crystal; symmetry; functional; density ρ [g/cm³]; E_compound − E_competing phases [meV per atom]; cohesive energy Ec [eV per atom]
ordered Cs0.5Na0.5MnAs; P4/nmm, no. 129; r2SCAN+rVV10; 4.76; 8; 3.16